{"compound": "HfAuIn", "space_group": "Cmcm", "method": "r2SCAN meta-GGA", "cell length a [Å]": 3.428, "unit-cell edge length b [Å]": 22.11, "lattice parameter c [Å]": 3.410}
{"compound": "Pd4Au", "space_group": "Immm", "method": "r2SCAN meta-GGA", "cell length a [Å]": 2.802, "unit-cell edge length b [Å]": 3.927, "lattice parameter c [Å]": 14.03, "density [g/cm³]": 13.40, "average nearest-neighbor distance [Å]": 2.759, "shortest interatomic distance d_min [Å]": 2.748}
{"compound": "clausthalite (PbSe)", "system": "substitutional Ru on the Pb site, substitution level 1/16", "method": "r2SCAN meta-GGA", "cell length a [Å]": 6.133, "mean dopant–neighbour distance over the 6 closest atoms [Å]": 2.663, "relative change in mean atomic volume [%]": -2.163}
{"compound": "pyrite-type GeN2", "system": "substitutional Se on the N site, substitution level 1/16", "method": "r2SCAN meta-GGA", "cell length a [Å]": 4.842, "average distance from the impurity site to its closest neighbour [Å]": 1.775, "relative change in mean atomic volume [%]": 10.88}
{"compound": "Sc2Hf3NbN6", "space_group": "C2/m", "method": "r2SCAN meta-GGA", "cell length a [Å]": 5.511, "unit-cell edge length b [Å]": 9.556, "lattice parameter c [Å]": 5.489}
{"compound": "Sn5Ge5Si2", "space_group": "P3m1", "system": "As substituting for Ge (site 1 of 5), 1 in 15", "method": "r2SCAN meta-GGA", "cell length a [Å]": 4.240, "lattice parameter c [Å]": 21.11, "mean dopant–neighbour distance over the 4 closest atoms [Å]": 2.678, "relative change in mean atomic volume [%]": 0.509}
{"compound": "Pd4In3Al", "space_group": "R3", "method": "r2SCAN meta-GGA", "cell length a [Å]": 7.360, "lattice parameter c [Å]": 8.721}
{"compound": "HfZr2", "space_group": "P-62m", "system": "substitutional Ta on the Zr site (next to 6 Hf and 6 Zr), doped with 6.25% tantalum", "method": "r2SCAN meta-GGA", "cell length a [Å]": 5.568, "lattice parameter c [Å]": 5.118, "mean dopant–neighbour distance over the 12 closest atoms [Å]": 3.146, "relative change in mean atomic volume [%]": -1.049}
{"compound": "Cu2CdGeS2Te2", "space_group": "Fmm2", "method": "r2SCAN meta-GGA", "cell length a [Å]": 8.241, "unit-cell edge length b [Å]": 8.285, "lattice parameter c [Å]": 11.23}
{"compound": "RhGeTe", "space_group": "Pbca", "system": "substitutional P on the Te site, substitution level 1/8", "method": "r2SCAN meta-GGA", "cell length a [Å]": 6.355, "unit-cell edge length b [Å]": 6.370, "lattice parameter c [Å]": 11.49, "mean dopant–neighbour distance over the 4 closest atoms [Å]": 2.522, "relative change in mean atomic volume [%]": -2.373}
{"compound": "Pt3S2Se2Te2", "space_group": "P3m1", "system": "N substituting for Se (site 1 of 2), 1 in 8", "method": "r²SCAN+D3(BJ)", "cell length a [Å]": 3.755, "lattice parameter c [Å]": 15.34, "mean dopant–neighbour distance over the 3 closest atoms [Å]": 2.218, "relative change in mean atomic volume [%]": -2.168}
{"compound": "Ca5Ga2N4", "space_group": "P21/c", "system": "substitutional Mg on the Ca site (site 3 of 3), substitution level 1/20", "method": "r2SCAN meta-GGA", "cell length a [Å]": 6.040, "unit-cell edge length b [Å]": 14.26, "lattice parameter c [Å]": 4.793, "mean dopant–neighbour distance over the 4 closest atoms [Å]": 2.224, "relative change in mean atomic volume [%]": -1.145}
{"compound": "La3Pd2Si2N3", "space_group": "I4/mmm", "system": "substitutional Al on the Si site, substitution level 1/10", "method": "r2SCAN meta-GGA", "cell length a [Å]": 3.905, "lattice parameter c [Å]": 22.57, "average distance from the impurity site to its closest neighbour [Å]": 1.837, "relative change in mean atomic volume [%]": 0.286}
{"compound": "3R delafossite YCuO2", "system": "substitutional Ti on the Y site, substitution level 1/7", "method": "r2SCAN meta-GGA", "cell length a [Å]": 3.466, "mean dopant–neighbour distance over the 6 closest atoms [Å]": 2.093, "relative change in mean atomic volume [%]": -3.663}
{"compound": "NaNb3O8", "space_group": "Ibam", "system": "substitutional Ti on the Nb site (8-fold site), substitution level 1/6", "method": "r2SCAN meta-GGA", "cell length a [Å]": 7.347, "unit-cell edge length b [Å]": 10.28, "lattice parameter c [Å]": 7.003, "mean dopant–neighbour distance over the 8 closest atoms [Å]": 2.067, "relative change in mean atomic volume [%]": -1.135}
{"compound": "Mg4YAu5", "space_group": "P4/mmm", "method": "r2SCAN meta-GGA", "remark": "doubtful: the k-mesh, or the interpolation on it, may be too coarse", "cell length a [Å]": 3.332, "lattice parameter c [Å]": 16.73}
{"compound": "YPt2Ge", "space_group": "Pnma", "system": "In substituting for Ge, 1 in 8", "method": "r2SCAN meta-GGA", "cell length a [Å]": 7.355, "unit-cell edge length b [Å]": 7.074, "lattice parameter c [Å]": 5.696, "mean dopant–neighbour distance over the 9 closest atoms [Å]": 2.836, "relative change in mean atomic volume [%]": 1.628}
{"compound": "InAlPSb", "space_group": "P2221", "system": "substitutional As on the Sb site, doped with 6.25% arsenic", "method": "HSE06 hybrid DFT", "cell length a [Å]": 6.002, "unit-cell edge length b [Å]": 6.005, "lattice parameter c [Å]": 5.987, "mean dopant–neighbour distance over the 4 closest atoms [Å]": 2.557, "relative change in mean atomic volume [%]": -0.739}
{"compound": "TiIrPdCu", "space_group": "F-43m", "system": "substitutional Ru on the Ir site, substitution level 1/8", "method": "DFT (PBEsol)", "cell length a [Å]": 6.031, "mean dopant–neighbour distance over the 8 closest atoms [Å]": 2.602, "relative change in mean atomic volume [%]": -0.161}
{"compound": "orthorhombic YAlO3", "system": "substitutional Ga on the Al site, substitution level 1/8", "method": "r2SCAN meta-GGA", "cell length a [Å]": 5.355, "unit-cell edge length b [Å]": 7.399, "lattice parameter c [Å]": 5.190, "mean dopant–neighbour distance over the 6 closest atoms [Å]": 1.966, "relative change in mean atomic volume [%]": 1.047}
{"compound": "SrFeCr2O8", "space_group": "P-3", "system": "substitutional F on the O site (1-fold site), substitution level 1/24", "method": "r2SCAN meta-GGA", "cell length a [Å]": 5.439, "lattice parameter c [Å]": 6.738, "average distance from the impurity site to its closest neighbour [Å]": 1.821, "relative change in mean atomic volume [%]": 1.077}
{"compound": "TiMoPd", "space_group": "P4/nmm", "method": "r2SCAN meta-GGA", "cell length a [Å]": 3.166, "lattice parameter c [Å]": 9.255, "density [g/cm³]": 8.957, "average nearest-neighbor distance [Å]": 2.632, "avg. distance from Ti to its 14 NNs [Å]": 2.895}
{"compound": "Ga2AlAsSb2", "space_group": "C222", "system": "Sn substituting for As, 12.5% Sn", "method": "r2SCAN meta-GGA", "cell length a [Å]": 6.013, "unit-cell edge length b [Å]": 17.99, "lattice parameter c [Å]": 6.011, "mean dopant–neighbour distance over the 4 closest atoms [Å]": 2.625, "relative change in mean atomic volume [%]": 0.963}
{"compound": "Ga4P3As", "space_group": "Cc", "system": "substitutional Si on the P site (site 1 of 3), substitution level 1/12", "method": "r2SCAN meta-GGA", "cell length a [Å]": 7.718, "unit-cell edge length b [Å]": 13.50, "lattice parameter c [Å]": 7.501, "mean dopant–neighbour distance over the 4 closest atoms [Å]": 2.389, "relative change in mean atomic volume [%]": 0.454}
{"compound": "HgP2", "space_group": "P43212", "system": "substitutional Pb on the P site (next to 2 P), substitution level 1/32", "method": "r2SCAN meta-GGA", "cell length a [Å]": 5.316, "lattice parameter c [Å]": 19.88, "mean dopant–neighbour distance over the 2 closest atoms [Å]": 2.634, "relative change in mean atomic volume [%]": 1.573}
{"compound": "Y2PTe", "space_group": "R-3m", "system": "substitutional As on the P site, doped with 7.69% arsenic", "method": "r2SCAN meta-GGA", "cell length a [Å]": 4.132, "lattice parameter c [Å]": 21.13, "mean dopant–neighbour distance over the 6 closest atoms [Å]": 2.867, "relative change in mean atomic volume [%]": 0.310}
{"compound": "Ta2W9Mo", "space_group": "I4/mmm", "method": "r2SCAN meta-GGA", "cell length a [Å]": 4.505, "lattice parameter c [Å]": 19.12}
{"compound": "La2ZnVO6", "space_group": "R-3", "method": "r2SCAN meta-GGA", "cell length a [Å]": 5.607, "lattice parameter c [Å]": 13.26}
{"compound": "KLaTi2O6", "space_group": "P4/mmm", "system": "substitutional Sb on the Ti site, substitution level 1/8", "method": "r2SCAN meta-GGA", "cell length a [Å]": 3.928, "lattice parameter c [Å]": 7.853, "mean dopant–neighbour distance over the 6 closest atoms [Å]": 1.963, "relative change in mean atomic volume [%]": 1.294}
{"compound": "Li2SiO3", "space_group": "Cmc21", "system": "substitutional Ge on the Si site, substitution level 1/6", "method": "r2SCAN meta-GGA", "cell length a [Å]": 9.386, "unit-cell edge length b [Å]": 5.369, "lattice parameter c [Å]": 4.693, "mean dopant–neighbour distance over the 4 closest atoms [Å]": 1.760, "relative change in mean atomic volume [%]": 1.409}
{"compound": "Ca2AuAg", "space_group": "Fm-3m", "method": "r2SCAN meta-GGA", "cell length a [Å]": 7.274}
{"compound": "zircon-type ScVO4", "space_group": "I41/amd", "system": "P substituting for V, 1 in 6", "method": "HSE06 hybrid DFT", "cell length a [Å]": 6.750, "lattice parameter c [Å]": 6.046, "mean dopant–neighbour distance over the 4 closest atoms [Å]": 1.543, "relative change in mean atomic volume [%]": -1.578}